Calculated properties

compound & system & theory & remark & ⁷¹Ga QCC (C_Q) [MHz] & EFG asymmetry parameter η \\
\hline
amorphous InGaZnO4 (cooled at 3 K/ps) & Ga atom (bonded to 4 O; 2.66 Å from the defect) at interstitial H (charge -1; as a hydroxyl; nearest metals Ga at 2.2 Å, In at 2.5 Å, Zn at 2.6 Å, Ga at 2.7 Å and Ga at 2.8 Å) & r2SCAN & such values missed their lab check; a learned potential made the glass; it may ionize in a larger cell; metals trap two of the electrons, and in HSE06 such forms are almost never as stable as charge +1; includes a lasting rearrangement of the glass & 12.6 & 0.29 \\